DFT results

| formula | case | functional | remark | C_Q(⁷¹Ga) [MHz] | asymmetry ηQ of the quadrupole coupling tensor |
|---|---|---|---|---|---|
| a-InGaZnO4 (low density, 5.53 g/cc) | Ga atom (bonded to 4 O; 3.66 Å from the defect) at an O vacancy (charge +2; the missing O was bonded to 2 In and 1 Ga; nearest metals In at 2.2 Å, Ga at 2.3 Å, In at 2.4 Å, In at 3.3 Å and Ga at 3.6 Å) | r²SCAN | such values missed their lab check; a learned potential made the glass | 5.1 | 0.52 |